A Hf atom (bonded to 6 O at 1.94 to 2.70 Å; 2.3 Å from the defect's centre; 1.4 Å into the amorphous HfO2 from the SiO2/HfO2 interface nearest the channel's upper face) at an O vacancy (charge +2; 0.6 Å into the amorphous SiO2 from the SiO2/HfO2 interface nearest the channel's upper face) in a stack of HfO₂-on-SiO₂ dielectric stack on the (110) surface of silicon was studied in r2SCAN ΔSCF on HSE06 geometries (remark: atoms' shifts narrowly missed their lab check; one small model of the interface; includes a wider rearrangement of the stack; a final state kept from drawing electrons into an empty level; the frozen core made Hf's shifts 21% too large in test molecules), where its Hf 4f chemical shift from the average binding energy in the bulk-like region of the amorphous HfO₂ in the absence of the defect equals 1.02 eV.
An O atom (bonded to 2 In, 1 Ga and 1 Zn; 2.79 Å from the defect) at an O vacancy with one H 3.6 Å away (charge -1; as H on metal; the missing O was bonded to 2 In and 1 Zn; the metals nearest to the vacant site are In at 1.6 Å, In at 2.1 Å, In at 2.2 Å, Zn at 2.6 Å and Zn at 3.1 Å) in amorphous In-Ga-Zn oxide (In:Ga:Zn = 3:1:1) was studied in DFT (r2SCAN) (remark: such values missed their lab check; a learned potential made the glass; it may ionize in a larger cell; metals trap two of the electrons, and in HSE06 such forms are almost never as stable as charge +1), where its ¹⁷O NMR quadrupolar coupling parameter C_Q equals -2.16 MHz and its asymmetry parameter of the nuclear quadrupole interaction equals 0.53.
the gas-phase dissociative electron attachment e⁻ + Sb(NHMe)3 → Sb(NHMe)2 + NHMe⁻ was studied in CCSD(T)//ωB97X-D3(BJ) (remark: not checked against measurements), where its thermochemical threshold at 0 K equals 2.24 eV.
the decomposition of SiH₂I₂* to SiHI₂* + H* over silicon-terminated TaSi₂(101̄2) with preadsorbed bromine (7.9 atoms/nm²) (slab area 1.53 × 10⁻¹⁴ cm² per cell) was studied in r2SCAN+rVV10//rev-vdW-DF2 (remark: the same calculation in rev-vdW-DF2 missed its lab check on clean surfaces' barriers; the surface itself rearranges; the layer has a lower arrangement that the search missed; the layer rearranges into a higher form than its reference, and a lower one may exist; may include a further rebuilding of the surface; the barrier may be far too high, as the top wasn't joined to the reactant; no saddle, as the path falls straight to the products), where its maximum energy along the proposed path relative to the separately adsorbed products equals 1.83 eV.
a supported Nb3 cluster on low-cristobalite SiO₂(101) covered with OSiMe3 at 2.4 groups/nm² and OH at 2.4 groups/nm² (putative global minimum, unreacted with the surface) was studied in r2SCAN+rVV10 (remark: this method missed its lab check; an atom lies within the surface; may include a change of the surface itself; rests on an intact structure that is metastable against reacting with the surface), where its −E_form per atom of the adsorbed cluster, relative to isolated adatoms (positive = stable) equals 2.07 eV and its dissociation energy for loss of one atom as an isolated adatom equals 3.22 eV.
Within RPBE on r2SCAN geometries, calcium diffusing by the vacancy mechanism in orthorhombic TiSi₂ (#70) (at a Si lattice site with a paired Si vacancy, cell axes ordered a < b < c, rich limits bounded by the pure elements or by spontaneously forming vacancies, no competing compounds included) (remark: the same calculation in r2SCAN missed its lab check; diffusion in real samples may be far faster) is found to have an activation energy of diffusion with equilibrium vacancies, Ti-rich of 1.91 eV and an activation energy of diffusion with equilibrium vacancies, Si-rich of 2.68 eV.
Rhᵢ in cubic TaC (#225) was studied in DFT (r2SCAN) (remark: not checked against measurements), where its solution energy of Rh relative to bulk Rh equals 8.11 eV.
Within r2SCAN+rVV10, a surface Co atom (bonded to 9 Co, and to Cl of the adsorbate; 0.1 Å above the adsorbate-free surface's top heavy atom; one of 4 alike) beside intact adsorbed MoOCl4 on bare Co(0001) (coverage 1.19 per nm²) (remark: at best metastable, as a reacted form is lower) is found to have a smallest bonded Co–Co distance of 2.42 angstrom, a d_max(Co–Co) of 2.52 angstrom and a Co–Cl bond length to the adsorbate of 2.51 angstrom.
A Ga atom (bonded to 5 O; 3.85 Å from the defect) at interstitial H (charge -1; as H on metal; nearest metals Ga at 1.6 Å, Zn at 2.1 Å, In at 2.8 Å, Zn at 3.0 Å and Zn at 3.2 Å) in amorphous InGaZnO_x (In/Ga/Zn molar ratio 1/2/1) was studied in DFT (r2SCAN) (remark: not checked against measurements; a learned potential made the glass; usually not the lowest form at this charge; without the cell's charged background, about 0.2 eV higher per unit of positive charge; with the core hole its sign may differ), where its initial-state Ga 1s binding energy relative to the average for gallium in the defect-free film equals -0.02 eV and its ΔE_B(Ga 1s, initial state) with respect to the same site in the defect-free cell equals -0.12 eV.
Within rev-vdW-DF2, the band of the bend of NH bonded to N and two Rh (the lower in wavenumber of 2 such; one mode per cell) at the reacting site after the step N2H4 → NHNH2* + H* (N2H4 dissociates at a bond to H) on Rh(111) with no preadsorbed species (computational cell 1.0 nm² in area) (remark: such values missed their lab check in r2SCAN+rVV10; the product may have lower forms) is found to have a harmonic frequency of 656 cm⁻¹.
cubic BeTe (#216) (under [111] uniaxial tensile stress) was studied in DFT (r2SCAN), where its lowest phonon frequency at 12.5% tensile strain (small-supercell wavevectors, translational modes excluded, negative if imaginary) equals 2.22 THz.
A Zn atom (with a share of the trapped electrons; neighbours O at 1.89, 1.95 and 2.09 Å; nearest metal In at 2.61 Å; 3.49 Å from the defect) at interstitial H (charge -1; as a hydroxyl; nearest metals Ga at 2.3 Å, Ga at 2.5 Å, Ga at 2.5 Å, Ga at 2.9 Å and In at 3.3 Å) in amorphous InGaZnO_x (In/Ga/Zn molar ratio 1/4/1) was studied in r2SCAN ΔSCF (remark: not checked against measurements; a learned potential made the glass; metals trap two of the electrons, and in HSE06 such forms are almost never as stable as charge +1; includes a lasting rearrangement of the glass; without the cell's charged background, about 0.2 eV higher per unit of positive charge), where its ΔBE(Zn 2p) relative to the Zn mean in the defect-free film equals -0.36 eV.
Within r2SCAN ΔSCF, Re on Hf's site in monoclinic HfO2 (P21/c) (charge +3, atom: O with 1 Re at 1.84 Å and 2 Hf at 2.26 to 2.31 Å, 1.8 Å from the defect) (remark: such values missed their lab check) is found to have an O 1s core-level shift relative to the same site in the perfect crystal of 1.92 eV, a ΔE_B(O 1s) relative to the perfect-crystal O site average of 1.67 eV, an initial-state contribution to the O 1s core-level shift relative to the same site in the perfect crystal of 2.74 eV and a final-state contribution to the O 1s core-level shift relative to the same site in the perfect crystal of -0.82 eV.
Within harmonic transition-state theory on rev-vdW-DF2, the reaction Al(CH3)* → Al* + CH3* on Al-terminated γ-TiAl(110) precovered with 15.3 Al per nm² (1.37 nm² cell) (remark: this method missed its lab check on clean surfaces' barriers) is found to have a log10 of the forward rate coefficient in s⁻¹ at 200 °C of 5.3, a log10 of the forward rate coefficient in s⁻¹ at 300 °C of 6.6, a log10 of the forward rate coefficient in s⁻¹ at 400 °C of 7.5 and a log10 of the reverse rate constant in s⁻¹ at 300 °C, per site at unit coverages of 6.3.
Within r2SCAN+rVV10, one Pb atom on free-standing monolayer 1H-MoTe2 with one Mo vacancy (remark: not checked against measurements; leaving the opening costs more) is found to have a trans-sheet penetration energy barrier measured from the deepest adsorption or binding site of 1.65 eV.
Within DFT (LDA), perovskite BaZrO3 with 1 La for Ba and 1 Li for Ba in 8 formula units (lowest arrangement found, stress-free, space group Pm, pseudocubic axes a ≤ b ≤ c) (remark: the same calculation in r2SCAN+rVV10 missed its lab check; the cell is polar, so this may be a frozen ferroelectric's response) is found to have a soft-mode frequency along the a axis of 53 cm⁻¹, a soft-mode frequency along the b axis of 50 cm⁻¹, a wavenumber of the soft transverse optical phonon polarised along c of 50 cm⁻¹, a relative weight of the soft mode in the phonon part of the permittivity (E ∥ a) of 0.28, a soft-mode dielectric strength normalised to the sum over all polar phonons (E ∥ b) of 0.13 and a soft-mode fraction of the ionic dielectric tensor component ε_ion,cc of 0.38.